Calculated properties

DFT-r2SCAN run on ordered BeTe0.5Se0.5 in I-42d finished: density ρ = 4.71 g/cm³, ΔE vs. competing phases = 28 meV atom⁻¹, cohesive energy per atom = 3.77 eV per atom
DFT-r2SCAN run on CuSc2GaO5 in P-6m2 finished: density ρ = 4.73 g/cm³, ΔE vs. competing phases = 22 meV atom⁻¹, cohesive energy per atom = 5.99 eV per atom
DFT-r2SCAN run on AcVO4 in I41/amd finished: density ρ = 5.79 g/cm³, ΔE vs. competing phases = 25 meV atom⁻¹, cohesive energy per atom = 6.54 eV per atom
DFT-r2SCAN run on AgB3O5 in Pna2_1 finished: density ρ = 3.96 g/cm³, ΔE vs. competing phases = -10 meV atom⁻¹, cohesive energy per atom = 6.15 eV per atom
r2SCAN+rVV10 run on AsSe2 in C2/m finished: density ρ = 5.19 g/cm³, ΔE vs. competing phases = 37 meV atom⁻¹, cohesive energy per atom = 2.90 eV per atom
r2SCAN+rVV10 run on La5RhTe4 in C2/m finished: density ρ = 6.65 g/cm³, ΔE vs. competing phases = 20 meV atom⁻¹, cohesive energy per atom = 5.31 eV per atom, DOS at EF = 0.49 per eV per atom
DFT-r2SCAN run on Ca2N3Pa in Cmcm finished: density ρ = 5.80 g/cm³, ΔE vs. competing phases = 347 meV atom⁻¹, cohesive energy per atom = 5.48 eV per atom
r2SCAN+rVV10 run on N9Na2Zr8 in R-3m finished: density ρ = 5.98 g/cm³, ΔE vs. competing phases = 28 meV atom⁻¹, cohesive energy per atom = 6.69 eV per atom, DOS at EF = 0.24 per eV per atom